Crystal & Space group & System & Theory & Remark & Formation energy [eV] \\
\hline
monoclinic Co2 Y1 Zn10 & C2/m, #12 & neutral $\mathrm{Zn_{Co}}$, relative to the pure elements, supercell of 26 atoms & PBEsol & doubtful: it relaxed to a cell whose proportions differ from the given one's by over 8% & -0.2 \\
tetragonal Co1 Ge1 Ir1 Ti1 & I$\bar{4}$m2, #119 & neutral $\mathrm{Ge_{Co}}$, relative to the pure elements, supercell of 32 atoms & r²SCAN & - & 2.2 \\
tetragonal Br1 Te2 Tl5 & I4/mcm, #140 & neutral $\mathrm{v_{Tl}}$ (6-fold site), relative to the pure elements, supercell of 32 atoms & MACE-MPA-0 (machine-learned potential) & doubtful: a label or description may not fit the structure that was computed & 0.6 \\
MgCu4Zn3 & P4/mmm & neutral Zn vacancy (site 3 of 3), 32-atom cell, from the pure elements & MACE-MPA-0 (machine-learned potential) & - & 1.1 \\
tetragonal WO$_{3}$ (tungsten trioxide) & P$\bar{4}$2$_{1}$m, #113 & neutral $\mathrm{Li_{i}}$, 32-site supercell, μ_W at the W-rich limit & r²SCAN & - & -2.4 \\
HfTiS2Se2 & C2/m & neutral Ti-on-Hf antisite, 36-atom cell, from the pure elements & optB88-vdW & doubtful: it includes the strain energy of another functional's geometry & 0.9 \\
orthorhombic As2 Ga3 N1 & C222$_{1}$, #20 & neutral $\mathrm{v_{Ga}}$ (next to 1 N), relative to the pure elements, supercell of 24 atoms & TM & doubtful: it includes the strain energy of another functional's geometry & 2.5 \\
tetragonal As1 In4 Sb3 & I$\bar{4}$2m, #121 & neutral $\mathrm{In_{As}}$, relative to the pure elements, supercell of 32 atoms & PBEsol & doubtful: the k-mesh, or the interpolation on it, may be too coarse & 1.2 \\
Cd5ZnSe4Te2 & Cm & neutral Se vacancy (site 1 of 4), 36-atom cell, from the pure elements & SOGGA & doubtful: it includes the strain energy of another functional's geometry & 2.9 \\
tetragonal LaCuOTe (lanthanum copper oxytelluride) & P4/nmm, #129 & neutral $\mathrm{v_{Te}}$, relative to the pure elements, supercell of 32 atoms & PBEsol & - & 2.3 \\
cubic Nb1 Ni5 & F$\bar{4}$3m, #216 & neutral $\mathrm{Ni_{Nb}}$, 24-site supercell, μ_Nb at the Nb-rich limit & PBEsol & - & 3.5 \\
trigonal Al4 La3 Si6 & P$\bar{3}$m1, #164 & neutral $\mathrm{v_{Al}}$ (site 1 of 2), relative to the pure elements, supercell of 52 atoms & r2SCAN-L & doubtful: it includes the strain energy of another functional's geometry & 1.1 \\
GeSi11 & Fmm2 & neutral Si vacancy (site 8 of 8), 36-atom cell, Ge-rich & PBEsol & - & 3.3 \\
rhombohedral Ga2 Mg1 Pt2 Zn2 & R$\bar{3}$m, #166 & neutral $\mathrm{v_{Ga}}$, relative to the pure elements, supercell of 28 atoms & SevenNet-l3i5 (machine-learned potential) & - & 1.1 \\
cubic Ag3 Hf1 S4 & P$\bar{4}$3m, #215 & neutral $\mathrm{Ag_{Hf}}$, relative to the pure elements, supercell of 32 atoms & HSE06 & doubtful: it includes the strain energy of another functional's geometry & 7.9 \\
rhombohedral O6 Sn1 Sr4 & R$\bar{3}$c, #167 & neutral $\mathrm{H_{i}}$, relative to the pure elements, supercell of 44 atoms & r2SCAN+rVV10 & doubtful: it includes the strain energy of another functional's geometry & 2.0 \\
Nb4Mn3Fe & Pmmm & neutral Mn vacancy (site 1 of 2), 32-atom cell, from the pure elements & MACE-MPA-0 (machine-learned potential) & - & 1.7 \\
WMoSe4 & R3m & neutral W-on-Mo antisite, 24-atom cell, from the pure elements & r2SCAN+rVV10 & - & 0.4 \\
triclinic Au1 Sn3 Sr3 & P$\bar{1}$, #2 & neutral $\mathrm{He_{i}}$, relative to the pure elements, supercell of 28 atoms & r²SCAN & - & 0.6 \\
orthorhombic Al6 As5 Sb1 & Pmm2, #25 & neutral $\mathrm{v_{Al}}$ (site 3 of 4), relative to the pure elements, supercell of 72 atoms & PET-OMat-S (machine-learned potential) & - & 3.6 \\
monoclinic Pb6 S2 Se1 Te3 & C2/m, #12 & neutral $\mathrm{Pb_{S}}$, relative to the pure elements, supercell of 36 atoms & LDA & doubtful: it includes the strain energy of another functional's geometry & 1.8 \\
trigonal Ag1 Al4 Cu2 Ir1 & P3m1, #156 & neutral $\mathrm{O_{i}}$, relative to the pure elements, supercell of 32 atoms & MACE-MPA-0 (machine-learned potential) & - & -2.9 \\
Sr2MgRh4Ge3 & P-4m2 & neutral Ge-on-Rh antisite (site 2 of 3), 30-atom cell, from the pure elements & PBEsol & - & 1.7 \\
rhombohedral C3 Hf2 O1 Zr2 & R$\bar{3}$m, #166 & neutral $\mathrm{v_{C}}$ (next to 6 Hf), relative to the pure elements, supercell of 32 atoms & r2SCAN+SOC & doubtful: it includes the strain energy of another functional's geometry & 1.7 \\
tetragonal Cu2 La1 O2 Te2 Y1 & P4mm, #99 & neutral $\mathrm{v_{O}}$, relative to the pure elements, supercell of 32 atoms & HSE06 & doubtful: it includes the strain energy of another functional's geometry & 6.4 \\
Cd3Zn4Se7 & R3 & neutral Cd vacancy, 42-atom cell, from the pure elements & AM05 & doubtful: it includes the strain energy of another functional's geometry & 3.1 \\
orthorhombic Mo12 Pt1 Si3 & Pmmm, #47 & neutral $\mathrm{v_{Mo}}$ (site 5 of 5), relative to the pure elements, supercell of 32 atoms & PBEsol & - & 2.8 \\
hexagonal Mo1 Sn1 Te4 & P$\bar{6}$m2, #187 & neutral $\mathrm{H_{i}}$, relative to the pure elements, supercell of 24 atoms & rVV10 & - & 0.8 \\
orthorhombic Cu1 La2 Pt4 Si3 & C222, #21 & neutral $\mathrm{v_{La}}$, relative to the pure elements, supercell of 40 atoms & HSE06 & doubtful: it includes the strain energy of another functional's geometry & 5.0 \\
cubic double perovskite Ba2UZnO6 & - & neutral U-on-Zn antisite, 40-atom cell, from the pure elements & r²SCAN & doubtful: the cell isn't fully relaxed & -5.8 \\
rhombohedral Al2 N3 Ti5 & R$\bar{3}$m, #166 & neutral $\mathrm{Al_{N}}$ (site 1 of 2), relative to the pure elements, supercell of 40 atoms & LDA & doubtful: it includes the strain energy of another functional's geometry & 8.5 \\
tetragonal Ir2 Pt1 Rh1 & P4/mmm, #123 & neutral $\mathrm{Pt_{Rh}}$, relative to the pure elements, supercell of 32 atoms & r²SCAN & - & 0.3 \\